First-principles data

[DFT-r2SCAN] U5Re3C8 (space group P4/mbm): states at Fermi level with spin-orbit coupling = 0.81 per eV per atom
[r²SCAN+rVV10] Nb2IrSe6 (space group C2/m): states at Fermi level with spin-orbit coupling = 0.19 per eV per atom
[DFT-r2SCAN] Ir-Zn compound Ir7Zn (space group Fm-3m, cubic): states at Fermi level with spin-orbit coupling = 0.79 per eV per atom, cohesive energy with spin-orbit coupling = 5.83 eV/atom
[DFT-r2SCAN] ScMn2Pt3 (space group C2/m): states at Fermi level with spin-orbit coupling = 0.26 per eV per atom, cohesive energy with spin-orbit coupling = 5.20 eV/atom
[DFT-r2SCAN] FeCuSb (space group P4/nmm): states at Fermi level with spin-orbit coupling = 0.39 per eV per atom
[DFT-r2SCAN] SrIrCu2 (space group R3m): states at Fermi level with spin-orbit coupling = 0.53 per eV per atom
[r²SCAN+rVV10] K2Cu2VTe4 (potassium copper vanadium telluride) (space group C222, orthorhombic): states at Fermi level with spin-orbit coupling = 0.29 per eV per atom
[r²SCAN+rVV10] Mn2Te3Se (space group Pm): states at Fermi level with spin-orbit coupling = 0.40 per eV per atom
[DFT-r2SCAN] Mg-Rh-Bi compound Mg5Rh4Bi (space group P4/mmm, tetragonal): states at Fermi level with spin-orbit coupling = 0.46 per eV per atom
[DFT-r2SCAN] Ta-Nb-Mo compound Ta4Nb3Mo4 (space group C2/m, monoclinic): states at Fermi level with spin-orbit coupling = 0.84 per eV per atom
[DFT-r2SCAN] La-Au-In compound La3Au4In4 (space group Immm, orthorhombic): states at Fermi level with spin-orbit coupling = 0.61 per eV per atom
[DFT-r2SCAN] Ca-Mg-Au compound Ca4Mg3Au (space group P4/mmm, tetragonal): states at Fermi level with spin-orbit coupling = 0.74 per eV per atom
[DFT-r2SCAN] VPd14Pt (space group P4/mmm): states at Fermi level with spin-orbit coupling = 1.29 per eV per atom
[DFT-r2SCAN] Pd-Au-Sn compound Pd2AuSn4 (space group C2/m, monoclinic): states at Fermi level with spin-orbit coupling = 0.35 per eV per atom
[DFT-r2SCAN] Pd-Au-In compound Pd3Au2In3 (space group P6_3/mcm, hexagonal): states at Fermi level with spin-orbit coupling = 0.41 per eV per atom
[DFT-r2SCAN] Cu2IrS4 (copper iridium sulfide) (space group Imma, orthorhombic): states at Fermi level with spin-orbit coupling = 0.64 per eV per atom, cohesive energy with spin-orbit coupling = 4.03 eV/atom
[DFT-r2SCAN] MgAu4Ge (space group C2/c): states at Fermi level with spin-orbit coupling = 0.29 per eV per atom
[DFT-r2SCAN] Ba-Ir-Ga compound BaIr2Ga2 (space group Fddd, orthorhombic): states at Fermi level with spin-orbit coupling = 0.06 per eV per atom
[DFT-r2SCAN] Sc-Ag-Au compound Sc5AgAu4 (space group P4/mmm, tetragonal): states at Fermi level with spin-orbit coupling = 0.64 per eV per atom
[DFT-r2SCAN] Cr-Pd-Au compound CrPd2Au (space group P4/mmm, tetragonal): states at Fermi level with spin-orbit coupling = 0.67 per eV per atom
[DFT-r2SCAN] La2Pt4CuP3 (lanthanum platinum copper phosphide) (space group P-4m2, tetragonal): states at Fermi level with spin-orbit coupling = 0.41 per eV per atom, cohesive energy with spin-orbit coupling = 5.26 eV/atom
[r²SCAN+rVV10] Sr-Pd-Pt-Bi compound Sr2PdPtBi4 (space group Amm2, orthorhombic): states at Fermi level with spin-orbit coupling = 0.36 per eV per atom
[DFT-r2SCAN] Rh-Pt-Au compound RhPt6Au (space group C2/m, monoclinic): states at Fermi level with spin-orbit coupling = 1.34 per eV per atom
[r²SCAN+rVV10] La3SbSe2 (space group Immm, orthorhombic): states at Fermi level with spin-orbit coupling = 0.49 per eV per atom
[r²SCAN+rVV10] KTlTe5 (potassium thallium telluride) (space group Cm, monoclinic): states at Fermi level with spin-orbit coupling = 0.017 per eV per atom
[DFT-r2SCAN] Hf-Nb-Mo compound HfNbMo (space group I4mm, tetragonal): states at Fermi level with spin-orbit coupling = 1.23 per eV per atom
[r²SCAN+rVV10] AgIn3Te4 (silver indium telluride) (space group P-4m2, tetragonal): states at Fermi level with spin-orbit coupling = 0.014 per eV per atom
[DFT-r2SCAN] Ir-Cu-Zn compound IrCuZn6 (space group Pmm2, orthorhombic): states at Fermi level with spin-orbit coupling = 0.28 per eV per atom, cohesive energy with spin-orbit coupling = 2.55 eV/atom
[DFT-r2SCAN] Hf-Ru-Zn compound Hf4Ru3Zn (space group Pmmm, orthorhombic): states at Fermi level with spin-orbit coupling = 0.20 per eV per atom, cohesive energy with spin-orbit coupling = 6.18 eV/atom
[DFT-r2SCAN] RhPt2Ga8 (space group C2/m): states at Fermi level with spin-orbit coupling = 0.31 per eV per atom
[r²SCAN+rVV10] CsFePuSe3 (cesium iron plutonium selenide) (space group Cmcm, orthorhombic): states at Fermi level with spin-orbit coupling = 0.34 per eV per atom
[r²SCAN+rVV10] Ag5AuTe6 (silver gold telluride) (space group C2/m, monoclinic): states at Fermi level with spin-orbit coupling = 0.47 per eV per atom